When perovskite-phase SrTiO3 with Ca occupying 4 of the Sr sites in 8 formula units (one quasi-random cell, (001) film clamped to the lattice of LaNiO3, space group Pm, pseudocubic axes a ≤ b) is calculated with LDA (remark: not checked against measurements; the perovskite cell's tilts and polarity may come from its cation order; for one orientation of the dopants), the mean bond angle at the anions that join octahedra is 159.5 degrees and the largest deviation of a cell angle from 90° is 0.1 degrees.